DFT results

At the DFT (r2SCAN) level, an O vacancy holding one H in amorphous In-Ga-Zn oxide (In:Ga:Zn = 3:2:1) (charge +1, with H bonded to Ga at 1.63 Å, In at 2.02 Å, and 2.68 Å from the nearest O) (remark: a learned potential made the glass; this method's wavenumbers just missed their lab check) shows a highest H vibrational frequency in the harmonic approximation of 1703 cm-1 and a Bader atomic charge of H of -0.47 e.
At the DFT (r2SCAN) level, H interstitial in an amorphous Ga-Zn mixed oxide (Ga:Zn = 1:5 by moles of metal) (-1 charge state, H–Zn bond lengths 1.62 Å and 1.90 Å, shortest H···O distance 2.52 Å) (remark: a learned potential made the glass; this method's wavenumbers just missed their lab check) shows a highest H vibrational frequency in the harmonic approximation of 1597 cm-1 and a Bader atomic charge of H of -0.41 e.
According to DFT (r2SCAN), interstitial hydrogen in amorphous InGaZnO₄ quenched at 270 K/ps (charge: -1, H–Zn bond: 1.55 Å, nearest O to H: 2.62 Å) (remark: a learned potential made the glass; this method's wavenumbers just missed their lab check) has a highest H vibrational frequency in the harmonic approximation of 1752 cm-1 and a Bader atomic charge of H of -0.40 e.
According to DFT (r2SCAN), H_i in a-In-Ga-Zn-O (In:Ga:Zn = 2:1:1) (charge: -1, H–In bond: 1.80 Å, nearest O to H: 2.62 Å) (remark: a learned potential made the glass; this method's wavenumbers just missed their lab check) has a highest H vibrational frequency in the harmonic approximation of 1502 cm-1 and a Bader atomic charge of H of -0.44 e.
According to DFT (r2SCAN), an O vacancy capturing one H in amorphous In-Ga-O (In:Ga = 1:5) (-1 charge state, H–Ga bond lengths 1.55 Å and 2.04 Å, shortest H···O distance 2.47 Å) (remark: a learned potential made the glass; this method's wavenumbers just missed their lab check) has a highest H vibrational frequency in the harmonic approximation of 1966 cm-1 and a Bader atomic charge of H of -0.40 e.
According to DFT (r2SCAN), interstitial H in amorphous In-Ga-Zn oxide (In:Ga:Zn = 3:1:1) (charge -1, with H bonded to Zn at 1.66 Å, In at 1.93 Å, and 2.66 Å from the nearest O) (remark: a learned potential made the glass; this method's wavenumbers just missed their lab check) has a highest H vibrational frequency in the harmonic approximation of 1596 cm-1 and a Bader atomic charge of H of -0.46 e.
According to DFT (r2SCAN), interstitial H in amorphous In-Ga oxide (In:Ga = 2:1) (charge -1, with H bonded to In at 1.78 Å, In at 1.93 Å, and 2.48 Å from the nearest O) (remark: a learned potential made the glass; this method's wavenumbers just missed their lab check) has a highest H vibrational frequency in the harmonic approximation of 1728 cm-1 and a Bader atomic charge of H of -0.42 e.
At the DFT (r2SCAN) level, one H atom captured by and sitting in an O vacancy of amorphous Ga₂O₃ (+1 charge state, H–Ga bond lengths 1.65 Å and 1.93 Å, shortest H···O distance 2.42 Å) (remark: a learned potential made the glass; this method's wavenumbers just missed their lab check) shows a highest H vibrational frequency in the harmonic approximation of 1597 cm-1 and a Bader atomic charge of H of -0.46 e.
At the DFT (r2SCAN) level, an O vacancy capturing one H in amorphous In-Zn-O (In:Zn = 1:3) (-1 charge state, H–Zn bond lengths 1.64 Å and 1.65 Å, shortest H···O distance 2.67 Å) (remark: a learned potential made the glass; this method's wavenumbers just missed their lab check) shows a highest H vibrational frequency in the harmonic approximation of 1719 cm-1 and a Bader atomic charge of H of -0.45 e.
According to DFT (r2SCAN), an O vacancy holding one H in amorphous In-Ga-Zn oxide (In:Ga:Zn = 1:1:4) (charge +1, with H bonded to Zn at 1.65 Å, Zn at 1.66 Å, and 2.94 Å from the nearest O) (remark: a learned potential made the glass; this method's wavenumbers just missed their lab check) has a highest H vibrational frequency in the harmonic approximation of 1464 cm-1 and a Bader atomic charge of H of -0.39 e.
At the DFT (r2SCAN) level, an O vacancy holding one H in amorphous In-Ga-Zn oxide (In:Ga:Zn = 1:4:1) (charge -1, with H bonded to In at 1.84 Å, Zn at 1.92 Å, and 2.73 Å from the nearest O) (remark: a learned potential made the glass; this method's wavenumbers just missed their lab check) shows a highest H vibrational frequency in the harmonic approximation of 1379 cm-1 and a Bader atomic charge of H of -0.46 e.
At the DFT (r2SCAN) level, an O vacancy capturing one H in amorphous In-W-O (In:W = 14:1) (+1 charge state, H–In bond lengths 1.75 Å and 1.97 Å, shortest H···O distance 2.23 Å) (remark: a learned potential made the glass; this method's wavenumbers just missed their lab check) shows a highest H vibrational frequency in the harmonic approximation of 1829 cm-1 and a Bader atomic charge of H of -0.40 e.
At the DFT (r2SCAN) level, V_O containing one H in amorphous In_1Ga_3Zn_2O_x (q = -1, d(H–Ga) = 1.69 Å, d(H–Zn) = 1.85, 1.87 Å, nearest H···O = 2.23 Å) (remark: a learned potential made the glass; this method's wavenumbers just missed their lab check) shows a highest H vibrational frequency in the harmonic approximation of 1480 cm-1 and a Bader atomic charge of H of -0.47 e.
According to DFT (r2SCAN), an O vacancy capturing one H in amorphous In-Ga-O (In:Ga = 1:2) (charge: -1, H–Ga bond: 1.54 Å, nearest O to H: 2.34 Å) (remark: a learned potential made the glass; this method's wavenumbers just missed their lab check) has a highest H vibrational frequency in the harmonic approximation of 2018 cm-1 and a Bader atomic charge of H of -0.42 e.
According to DFT (r2SCAN), an O vacancy capturing one H in amorphous In-Zn-O (In:Zn = 1:2) (-1 charge state, H–Zn bond lengths 1.63 Å and 1.70 Å, shortest H···O distance 2.48 Å) (remark: a learned potential made the glass; this method's wavenumbers just missed their lab check) has a highest H vibrational frequency in the harmonic approximation of 1539 cm-1 and a Bader atomic charge of H of -0.45 e.
According to DFT (r2SCAN), V_O containing one H in amorphous In_1Ga_2Zn_1O_x (one H–Zn bond (1.78 Å) and one H–In bond (1.85 Å), first O neighbour of H at 2.27 Å, defect in the -1 charge state) (remark: a learned potential made the glass; this method's wavenumbers just missed their lab check) has a highest H vibrational frequency in the harmonic approximation of 1529 cm-1 and a Bader atomic charge of H of -0.45 e.
According to DFT (r2SCAN), H interstitial in an amorphous Ga-Zn mixed oxide (Ga:Zn = 2:1 by moles of metal) (-1 charge state, H–Ga bond lengths 1.56 Å and 2.13 Å, shortest H···O distance 2.38 Å) (remark: a learned potential made the glass; this method's wavenumbers just missed their lab check) has a highest H vibrational frequency in the harmonic approximation of 1938 cm-1 and a Bader atomic charge of H of -0.43 e.
According to DFT (r2SCAN), H interstitial in an amorphous Ga-Zn mixed oxide (Ga:Zn = 1:2 by moles of metal) (charge: -1, H–Ga bond: 1.57 Å, nearest O to H: 2.80 Å) (remark: a learned potential made the glass; this method's wavenumbers just missed their lab check) has a highest H vibrational frequency in the harmonic approximation of 1884 cm-1 and a Bader atomic charge of H of -0.41 e.
According to DFT (r2SCAN), an O vacancy capturing one H in amorphous In-Ga-O (In:Ga = 3:1) (charge: +1, H–In bonds: 1.85 Å, 2.27 Å, 2.28 Å, H to nearest O: 2.65 Å) (remark: a learned potential made the glass; this method's wavenumbers just missed their lab check) has a highest H vibrational frequency in the harmonic approximation of 1395 cm-1 and a Bader atomic charge of H of -0.47 e.
According to DFT (r2SCAN), H_i in a-In-Ga-Zn-O (In:Ga:Zn = 5:1:6) (one H–Zn bond (1.58 Å) and one H–In bond (1.86 Å), first O neighbour of H at 2.49 Å, defect in the -1 charge state) (remark: a learned potential made the glass; this method's wavenumbers just missed their lab check) has a highest H vibrational frequency in the harmonic approximation of 1817 cm-1 and a Bader atomic charge of H of -0.39 e.
At the DFT (r2SCAN) level, V_O containing one H in amorphous In_1Ga_1Zn_2O_x (one H–Zn bond (1.58 Å) and one H–In bond (2.14 Å), first O neighbour of H at 2.38 Å, defect in the -1 charge state) (remark: a learned potential made the glass; this method's wavenumbers just missed their lab check) shows a highest H vibrational frequency in the harmonic approximation of 1765 cm-1 and a Bader atomic charge of H of -0.45 e.
According to DFT (r2SCAN), V_O containing one H in amorphous In_3Ga_1Zn_2O_x (charge: +1, H–In bond: 1.79 Å, nearest O to H: 2.85 Å) (remark: a learned potential made the glass; this method's wavenumbers just missed their lab check) has a highest H vibrational frequency in the harmonic approximation of 1508 cm-1 and a Bader atomic charge of H of -0.43 e.
At the DFT (r2SCAN) level, an O vacancy holding one H in amorphous In-Hf oxide (In:Hf = 5:1) (charge -1, with H bonded to In at 1.98 Å, In at 1.99 Å, and 2.47 Å from the nearest O) (remark: a learned potential made the glass; this method's wavenumbers just missed their lab check) shows a highest H vibrational frequency in the harmonic approximation of 1127 cm-1 and a Bader atomic charge of H of -0.48 e.
At the DFT (r2SCAN) level, an O vacancy capturing one H in amorphous Sn-Zn-O (Sn:Zn = 1:2) (+1 charge state, H–Sn bond lengths 1.86 Å and 2.11 Å, shortest H···O distance 2.57 Å) (remark: a learned potential made the glass; this method's wavenumbers just missed their lab check) shows a highest H vibrational frequency in the harmonic approximation of 1404 cm-1 and a Bader atomic charge of H of -0.46 e.